First-principles data

## BaSrScFeO6 in F-43m, no. 216
TM results
remark: doubtful: the gap is so narrow that the bands may be inverted
electron effective mass: 0.76 m_e

## hexagonal GeO$_{2}$
PBEsol+D3(BJ) results
electron effective mass: 0.39 m_e

## C$_{7}$Cl$_{5}$N in Pc
DFT-LDA results
remark: doubtful
electron effective mass: 3.70 m_e

## CaInNO in Pca2$_{1}$
r2SCAN meta-GGA results
electron effective mass: 0.28 m_e

## Mo$_{2}$W$_{2}$S$_{7}$Te in P3m1, -0.8% uniaxial strain along [11-20]
r²SCAN+D3(BJ) results
remark: doubtful: two programs disagree under rev-vdW-DF2
electron effective mass: 0.43 m_e

## WInO4 in P-3m1, -1% biaxial strain in the (10-10) plane
r2SCAN meta-GGA results
electron effective mass: 2.04 m_e

## C$_{5}$H$_{4}$N$_{2}$O$_{3}$S$_{2}$ in P$\bar{1}$, -2.4% biaxial strain in the (001) plane
r²SCAN+D3(BJ) results
electron effective mass: 2.26 m_e

## H8Zn3P2O12 in P21/c
r²SCAN+rVV10 results
electron effective mass: 0.43 m_e